DFT results

compound & system & functional & remark & result \\
\hline
a-Si3N4 with 4.3 NH2/nm² and 4.3 NH/nm² & reaction [C5H7O2]* + HfCp(OMe)3 → OMe* + [C5H7O2]Hf(C5H5)(OMe)2 (HfCp(OMe)3 = (cyclopentadienyl)trimethoxohafnium) at a full inhibitor layer of acetylacetone (enol) (bound by Hacac + NH2* → C5H7O2* + NH3; 3.4 per nm²), 1.16 nm² cell, gas at 10 Pa & transition-state theory on ωB97M-V//r²SCAN+rVV10 & not checked against measurements; from a constrained structure, not a true saddle; its edge-sharing tetrahedra may be unusually reactive; one patch of a glass that a learned potential made; the slab has a lower form; with estimated vibrations & Arrhenius activation energy of the reaction from the adsorbed state (250 °C) 4.23 eV; log10 of the rate constant of the reaction from the adsorbed state in s⁻¹ (250 °C) -31.8; log10 of the reaction probability per collision (250 °C) -42.2 \\
reactant-side complex (gas-phase protolysis, RhCl3 + HI → RhCl2I + HCl) & singlet & ωB97X-D3(BJ) & a ground state's spin is unsure & entropy at 298 K and 1 bar relative to the separated reactants -124.3 J/(mol K) \\
CCHCO adsorbed on Ru(0001) & - & rev-vdW-DF2 & - & shortest bond from adsorbate C to surface Ru 2.00 Å; shortest bond from adsorbate O to surface Ru 2.12 Å; longest C-C bond length within the adsorbate 1.46 Å; C-H bond length within the adsorbate 1.10 Å; C-O bond length within the adsorbate 1.30 Å \\
amorphous SiO2 with a surface Si-CH3 density of 4.1 nm⁻² & O atom (in a molecule with no bond to the surface; bonded to C) of intact adsorbed benzaldehyde, coverage 0.69 per nm² & r²SCAN on r²SCAN+rVV10 geometries & one small patch, and a learned potential made the glass; at best metastable, as a reacted form is lower & Bader charge of O (ground state) -1.14 e; Bader charge of O (with the core hole, counting its charge) -0.68 e; adsorbate's gain of Bader electrons with the core hole (which overstates the charge transfer) 0.08 \\
gaseous ZnMe(nPr) & name: methyl(propyl)zinc & ωB97X-D3(BJ) & - & zero-point energy 3.507 eV \\
N dopant at the O site of amorphous Ga-Zn-O with cation ratio Ga:Zn = 1:5 & at an O site originally bonded to Ga at 1.87 Å, Zn at 2.02 Å, Zn at 2.03 Å, Zn at 2.12 Å & hybrid DFT (HSE06) & a learned potential made the glass; not checked against measurements, and a related check on crystals missed; one site in one model & reaction energy of filling the O vacancy (negative if favourable) (from ½N2, charge 0 when empty and -1 when filled, Fermi level at the conduction band minimum) -0.28 eV; reaction energy of filling the O vacancy (negative if favourable) (from ½N2, charge +2 when empty and -1 when filled, Fermi level at the conduction band minimum) -0.37 eV \\
reaction Mo(C6H6)2* → Mo(cyclo[CCHCHCHCHCH])(C6H6)* + H* on Mo(110) precovered with 4.6 H per nm² & 1.75 nm² cell & harmonic transition-state theory on RPBE//rev-vdW-DF2 & may be too fast, as any rise to the separated fragments isn't counted & log10 of the forward rate constant in s⁻¹ (200 °C) 5.8; log10 of the forward rate constant in s⁻¹ (300 °C) 7.0; log10 of the forward rate constant in s⁻¹ (400 °C) 7.9 \\
H/Ge(100)-(2×1) with H-Ge-Ge-H dimers & etch step (*Ge)2(*GeH)GeH + HF(g) + H2O(g) → (*Ge)2GeHF + *GeH2 + H2O(g) (HF breaking the Ge-Ge dimer bond, with H2O as the proton's relay), 1.28 nm² cell & r²SCAN+rVV10 & - & length of the new Ge-F bond in the product 1.77 Å; length of the new Ge-H bond in the product 1.53 Å \\